Simulation summary

rock-salt UAs / r²SCAN / electronic DOS in a window of about ±0.2 eV centered on the Fermi energy 1.584 states/eV per atom / mean Fermi velocity ⟨vF⟩ 1.390 10⁵ m/s / spin polarization around the Fermi energy 82.74 % / largest on-site spin moment 2.596 Bohr magnetons / relative energy vs. the Pm-3m polymorph -186.8 meV atom⁻¹ [expt.: ordered moment 2.2 μB (NaCl type, for U, low-temperature f1A magnetic phase, neutron diffraction)]
Be2Sn2P3Bi (#5) / rVV10 / electronic DOS in a window of about ±0.2 eV centered on the Fermi energy 0.019 states/eV per atom
TaHf2Se6 (#148) / HSE06+D3(BJ) / electronic DOS in a window of about ±0.2 eV centered on the Fermi energy 0.319 states/eV per atom
Pt3Se (Cmcm) / v2-sregTM / electronic DOS in a window of about ±0.2 eV centered on the Fermi energy 0.695 states/eV per atom
Fe7Co (#225) / TASK / electronic DOS in a window of about ±0.2 eV centered on the Fermi energy 0.777 states/eV per atom / spin polarization around the Fermi energy -64.92 % / largest on-site spin moment 2.955 Bohr magnetons
TiP (#225) / GGA-PBEsol / electronic DOS in a window of about ±0.2 eV centered on the Fermi energy 0.630 states/eV per atom / mean Fermi velocity ⟨vF⟩ 5.265 10⁵ m/s / Hill shear modulus 85.99 GPa / E_VRH 216.4 GPa / c11 360.2 GPa / c12 43.50 GPa
MoPt2 (Immm), at 4 GPa / AM05 / electronic DOS in a window of about ±0.2 eV centered on the Fermi energy 0.600 states/eV per atom / mean Fermi velocity ⟨vF⟩ 5.435 10⁵ m/s
Ag5Pt (#12) / vdW-DF / electronic DOS in a window of about ±0.2 eV centered on the Fermi energy 0.327 states/eV per atom
Cd2Pd5Mg (#139), fixed MgPd5Zn2 cell / GGA-PBEsol / electronic DOS in a window of about ±0.2 eV centered on the Fermi energy 0.193 states/eV per atom / Hill shear modulus 62.66 GPa / E_VRH 172.2 GPa / c11 320.6 GPa / c12 139.7 GPa / c13 220.8 GPa
TaNbRu2Cu4 (Pmm2) / MVS / electronic DOS in a window of about ±0.2 eV centered on the Fermi energy 0.652 states/eV per atom
PtRu9 (#187), +3.6% shear deformation between [1-100] and [11-20] / r²SCAN / electronic DOS in a window of about ±0.2 eV centered on the Fermi energy 0.846 states/eV per atom / strain energy Es 10.06 meV atom⁻¹ / τ 6.613 GPa
ZrNiGeAs (#129), +0.75% shear deformation between [110] and [001] / r²SCAN / electronic DOS in a window of about ±0.2 eV centered on the Fermi energy 0.597 states/eV per atom / spin polarization around the Fermi energy -53.66 % / largest on-site spin moment 0.272 Bohr magnetons
AgCu4Ir (#156) / optB86b-vdW / electronic DOS in a window of about ±0.2 eV centered on the Fermi energy 0.540 states/eV per atom
Ti2W7 (P-3m1), +3.6% uniaxial strain along [1-100], other dimensions held / MS0 / electronic DOS in a window of about ±0.2 eV centered on the Fermi energy 0.700 states/eV per atom
HgSn2SeTe2 (#139), fixed Pb2HgSeTe2 cell / AM05+U+SOC / electronic DOS in a window of about ±0.2 eV centered on the Fermi energy 0.253 states/eV per atom
tetragonal Mo2B (#140), +1% [001] uniaxial strain / r²SCAN / electronic DOS in a window of about ±0.2 eV centered on the Fermi energy 0.636 states/eV per atom / strain energy Es 1.375 meV atom⁻¹ / σ (uniaxial, tension positive) 3.513 GPa
CoW4Nb5 (#123), ε_biax = +3% in the (100) plane, all other strains zero / r2SCAN+SOC (remark: not the ground state; doubtful) / electronic DOS in a window of about ±0.2 eV centered on the Fermi energy 0.732 states/eV per atom
Ti3Nb2ZrGe2Si (#38), biaxially strained by -2.4% in the (010) plane / vdW-DF-cx / electronic DOS in a window of about ±0.2 eV centered on the Fermi energy 0.376 states/eV per atom
Zn4NbMn (#216) / vdW-DF / electronic DOS in a window of about ±0.2 eV centered on the Fermi energy 0.577 states/eV per atom / spin polarization around the Fermi energy 45.32 % / largest on-site spin moment 2.802 Bohr magnetons
RuH3 (Pm-3m), on the lattice of FeH3 / rSCAN / electronic DOS in a window of about ±0.2 eV centered on the Fermi energy 0.237 states/eV per atom / mean Fermi velocity ⟨vF⟩ 7.851 10⁵ m/s
InZnNi6 (#187), spin-paired calculation / r²SCAN / electronic DOS in a window of about ±0.2 eV centered on the Fermi energy 1.577 states/eV per atom / total energy relative to the FM-initialised calculation 34.90 meV per Ni atom
ZnSn3S4 (#166) / HSE / electronic DOS in a window of about ±0.2 eV centered on the Fermi energy 0.032 states/eV per atom
Hf2LiCl6 (#162) / GGA-PBEsol / electronic DOS in a window of about ±0.2 eV centered on the Fermi energy 0.762 states/eV per atom
Ni2Pt3Fe2 (#8), biaxially strained by -2% in the (010) plane / GGA-PBEsol / electronic DOS in a window of about ±0.2 eV centered on the Fermi energy 1.027 states/eV per atom / spin polarization around the Fermi energy -44.87 % / largest on-site spin moment 2.873 Bohr magnetons / strain energy Es 14.31 meV atom⁻¹ / half-trace of the in-plane stress tensor (compression negative) -8.414 GPa
CuRh4Mo (#97) / GGA-PBEsol / electronic DOS in a window of about ±0.2 eV centered on the Fermi energy 1.174 states/eV per atom
FeIr3 (Pm-3m) / r2SCAN+SOC / electronic DOS in a window of about ±0.2 eV centered on the Fermi energy 0.880 states/eV per atom / largest on-site spin moment 3.224 Bohr magnetons / largest magnitude of the atomic orbital moment μL 0.080 Bohr magnetons
Al4MgRh5 (#123) / r2SCAN+SOC / electronic DOS in a window of about ±0.2 eV centered on the Fermi energy 0.175 states/eV per atom
TaZrPb2O6 (#225) / HSEsol+SOC / electronic DOS in a window of about ±0.2 eV centered on the Fermi energy 0.442 states/eV per atom
CoIr2Ta (#40) / r²SCAN / electronic DOS in a window of about ±0.2 eV centered on the Fermi energy 0.520 states/eV per atom / Hill shear modulus 170.9 GPa / E_VRH 435.3 GPa / Poisson's ratio (Hill) 0.274 / polycrystalline longitudinal sound velocity 5.430 km/s / polycrystalline transverse sound velocity 3.031 km/s
Ni2PdCo5 (#160), P = 15 GPa / r²SCAN / electronic DOS in a window of about ±0.2 eV centered on the Fermi energy 0.873 states/eV per atom / spin polarization around the Fermi energy -68.97 % / largest on-site spin moment 1.946 Bohr magnetons
Sn2HfTe6 (#12), uniaxial strain ∥ [001]: -1.5%, transverse dimensions constant / HSE06+D3(BJ) (remark: doubtful) / electronic DOS in a window of about ±0.2 eV centered on the Fermi energy 0.290 states/eV per atom
PbFe3 (#194), fixed Fe3Sn cell / MS-PBEl / electronic DOS in a window of about ±0.2 eV centered on the Fermi energy 0.595 states/eV per atom / spin polarization around the Fermi energy -22.31 % / largest on-site spin moment 2.552 Bohr magnetons